r2SCAN predicts that intermetallic Rh4PdGa5 (110) (space group P4/mmm, tetragonal) (8.4-Å-thick slab) has a theoretical band gap of 0.00 eV.
r2SCAN gives a neutral Al vacancy (VAl) in intermetallic TaCuAl2 (space group P4/mmm, tetragonal) (relative to the pure elements, supercell of 32 atoms) a defect formation enthalpy ΔHf of 2.55 eV.
r2SCAN predicts that P replacing Ge (PGe) (next to 4 Ge) in ordered Sn0.25Ge0.75 (space group R3m, rhombohedral) (doped with 4.76% phosphorus) has a lattice parameter a of 4.196 Å, a lattice constant c of 20.38 Å, a doped-site bond distance d_avg, averaged over the 4 nearest neighbours of 2.475 Å and a volume change per atom of 0.198 %.
PBEsol gives Cl replacing O (ClO) (next to 2 Mn and 1 Pd) in a sheet of manganese palladium oxide MnPdO4 (1 in every 24 substituted) (remark: not the ground state) a net spin magnetic moment per cell of 17 Bohr magnetons and a largest local spin magnetic moment μ_spin of 2.505 Bohr magnetons.